DFT results

triclinic Tl3NbS4 in P-1, no. 2
functional: r2SCAN+rVV10
mean Bader charge on thallium atoms: 0.62 e
mean Bader charge on niobium atoms: 1.91 e
mean Bader charge on sulfur atoms: -0.94 e

trigonal ZnHfCl6 in P-31c, no. 163
functional: r2SCAN+rVV10
mean Bader charge on zinc atoms: 1.24 e
mean Bader charge on hafnium atoms: 2.50 e
mean Bader charge on chlorine atoms: -0.62 e

trigonal ordered Cs1.5K0.5CdCl4 in P-3m1, no. 164
functional: r2SCAN+rVV10
mean Bader charge on cesium atoms: 0.89 e
mean Bader charge on potassium atoms: 0.84 e
mean Bader charge on cadmium atoms: 1.16 e
mean Bader charge on chlorine atoms: -0.73 e

monoclinic Ce2PuN2Te2 in C2/m, no. 12
functional: DFT-r2SCAN
mean Bader charge on cerium atoms: 1.86 e
mean Bader charge on plutonium atoms: 1.70 e
mean Bader charge on nitrogen atoms: -1.57 e
mean Bader charge on tellurium atoms: -1.15 e

cubic Y3Al in Pm-3m, no. 221
functional: DFT-r2SCAN
mean Bader charge on yttrium atoms: 0.78 e
mean Bader charge on aluminum atoms: -2.26 e

Sr2Rh3PdGe4 in P-4m2
functional: DFT-r2SCAN
mean Bader charge on strontium atoms: 1.40 e
mean Bader charge on rhodium atoms: -0.79 e
mean Bader charge on palladium atoms: -0.55 e
mean Bader charge on germanium atoms: 0.03 e

KPbCr2F9 in Pnma
functional: r2SCAN+U
mean Bader charge on potassium atoms: 0.92 e
mean Bader charge on lead atoms: 1.64 e
mean Bader charge on chromium atoms: 2.07 e
mean Bader charge on fluorine atoms: -0.74 e

trigonal CsHoMgCl6 in P312, no. 149
functional: r2SCAN+rVV10
mean Bader charge on cesium atoms: 0.90 e
mean Bader charge on holmium atoms: 2.13 e
mean Bader charge on magnesium atoms: 1.74 e
mean Bader charge on chlorine atoms: -0.80 e

SrAg4As2 in R-3m
functional: DFT-r2SCAN
mean Bader charge on strontium atoms: 1.44 e
mean Bader charge on silver atoms: 0.05 e
mean Bader charge on arsenic atoms: -0.82 e

γ-tin nitride
functional: DFT-r2SCAN
mean Bader charge on tin atoms: 2.16 e
mean Bader charge on nitrogen atoms: -1.62 e

MgCoPd6 in P4/mmm
functional: DFT-r2SCAN
mean Bader charge on magnesium atoms: 1.62 e
mean Bader charge on cobalt atoms: 0.60 e
mean Bader charge on palladium atoms: -0.37 e

hexagonal ScPt2B in P6_222, no. 180
functional: DFT-r2SCAN
mean Bader charge on scandium atoms: 1.75 e
mean Bader charge on platinum atoms: -1.08 e
mean Bader charge on boron atoms: 0.42 e

BaSr5Au4 in C2/m
functional: DFT-r2SCAN
mean Bader charge on barium atoms: 1.10 e
mean Bader charge on strontium atoms: 1.17 e
mean Bader charge on gold atoms: -1.74 e

monoclinic RbKGeS3 in C2/m, no. 12
functional: r2SCAN+rVV10
mean Bader charge on rubidium atoms: 0.83 e
mean Bader charge on potassium atoms: 0.83 e
mean Bader charge on germanium atoms: 1.42 e
mean Bader charge on sulfur atoms: -1.03 e

monoclinic Na3YPu2S6 in C2/m, no. 12
functional: DFT-r2SCAN
mean Bader charge on sodium atoms: 0.87 e
mean Bader charge on yttrium atoms: 2.03 e
mean Bader charge on plutonium atoms: 1.82 e
mean Bader charge on sulfur atoms: -1.38 e

tetragonal Ra3InS4Cl in I4/mcm, no. 140
functional: r2SCAN+rVV10
mean Bader charge on radium atoms: 1.55 e
mean Bader charge on indium atoms: 1.30 e
mean Bader charge on sulfur atoms: -1.27 e
mean Bader charge on chlorine atoms: -0.85 e

Sn4As3 in R-3m
functional: r2SCAN+rVV10
mean Bader charge on tin atoms: 0.60 e
mean Bader charge on arsenic atoms: -0.80 e

orthorhombic K2LiGaAs2 in Cmce, no. 64
functional: DFT-r2SCAN
mean Bader charge on potassium atoms: 0.75 e
mean Bader charge on lithium atoms: 0.87 e
mean Bader charge on gallium atoms: 0.56 e
mean Bader charge on arsenic atoms: -1.46 e

trigonal Am2O2Se in P-3m1, no. 164
functional: DFT-r2SCAN
mean Bader charge on americium atoms: 1.92 e
mean Bader charge on oxygen atoms: -1.32 e
mean Bader charge on selenium atoms: -1.20 e

monoclinic Hg3VS2F6 in C2/m, no. 12
functional: r2SCAN+U+rVV10
mean Bader charge on mercury atoms: 0.83 e
mean Bader charge on vanadium atoms: 2.43 e
mean Bader charge on sulfur atoms: -0.37 e
mean Bader charge on fluorine atoms: -0.70 e

orthorhombic Cs2BeSiS4 in Fddd, no. 70
functional: r2SCAN+rVV10
mean Bader charge on cesium atoms: 0.84 e
mean Bader charge on beryllium atoms: 1.68 e
mean Bader charge on silicon atoms: 2.72 e
mean Bader charge on sulfur atoms: -1.52 e

cubic La3CoBi in Pm-3m, no. 221
functional: r2SCAN+rVV10
mean Bader charge on lanthanum atoms: 1.03 e
mean Bader charge on cobalt atoms: -1.33 e
mean Bader charge on bismuth atoms: -1.77 e

monoclinic BaInAmO4 in P2_1/c, no. 14
functional: DFT-r2SCAN
mean Bader charge on barium atoms: 1.56 e
mean Bader charge on indium atoms: 1.92 e
mean Bader charge on americium atoms: 2.00 e
mean Bader charge on oxygen atoms: -1.37 e

LiSi2As3 in Cc
functional: DFT-r2SCAN
mean Bader charge on lithium atoms: 0.85 e
mean Bader charge on silicon atoms: 1.24 e
mean Bader charge on arsenic atoms: -1.11 e

Y5Sn11 in Immm
functional: DFT-r2SCAN
mean Bader charge on yttrium atoms: 1.54 e
mean Bader charge on tin atoms: -0.70 e

tetragonal La2MgAu3Al4 in P-4m2, no. 115
functional: DFT-r2SCAN
mean Bader charge on lanthanum atoms: 1.53 e
mean Bader charge on magnesium atoms: 1.45 e
mean Bader charge on gold atoms: -2.77 e
mean Bader charge on aluminum atoms: 0.95 e

tetragonal HfTa2Ga2 in P4/mbm, no. 127
functional: DFT-r2SCAN
mean Bader charge on hafnium atoms: 1.20 e
mean Bader charge on tantalum atoms: 0.51 e
mean Bader charge on gallium atoms: -1.11 e

monoclinic V4W3Cr2 in C2/m, no. 12
functional: DFT-r2SCAN
mean Bader charge on vanadium atoms: 0.62 e
mean Bader charge on tungsten atoms: -0.78 e
mean Bader charge on chromium atoms: -0.07 e

hexagonal UIrB3 in P6_3/mmc, no. 194
functional: DFT-r2SCAN
mean Bader charge on uranium atoms: 1.82 e
mean Bader charge on iridium atoms: -0.48 e
mean Bader charge on boron atoms: -0.45 e

monoclinic BiSbTe3 in P2_1/m, no. 11
functional: r2SCAN+rVV10
mean Bader charge on bismuth atoms: 0.77 e
mean Bader charge on antimony atoms: 0.65 e
mean Bader charge on tellurium atoms: -0.47 e

orthorhombic ordered RhGa0.5Al0.5 in Pmma, no. 51
functional: DFT-r2SCAN
mean Bader charge on rhodium atoms: -1.37 e
mean Bader charge on gallium atoms: 0.65 e
mean Bader charge on aluminum atoms: 2.09 e

monoclinic Rb2Pu3Se6 in C2/m, no. 12
functional: r2SCAN+rVV10
mean Bader charge on rubidium atoms: 0.81 e
mean Bader charge on plutonium atoms: 1.78 e
mean Bader charge on selenium atoms: -1.16 e